Calculated properties

1. tetragonal CsLiI₂ in P4/nmm, #129: optB86b-vdW average volume per atom 40.4 Å3/atom
2. trigonal AlGeSb in P3̄m1, #164: HSE06 average volume per atom 27.7 Å3/atom